First-principles data

## low-density amorphous InGaZnO4 (4.75 g/cm³), In atom (neighbours O at 2.06, 2.09, 2.09, 2.14 and 2.29 Å; nearest metal Ga at 2.94 Å; 2.35 Å from the defect) at an O vacancy (charge +2; the missing O was bonded to 3 In; nearest metals In at 2.3 Å, In at 2.5 Å, In at 2.7 Å, Ga at 3.2 Å and Ga at 3.6 Å)
r²SCAN results
remark: not checked against measurements; a learned potential made the glass; without the cell's charged background, about 0.2 eV higher per unit of positive charge; with the core hole its sign may differ
In 1s BE shift (initial state only) vs. mean In BE of the defect-free film: 0.51 eV
initial-state chemical shift of the In 1s XPS binding energy from the same atom's defect-free value: 0.84 eV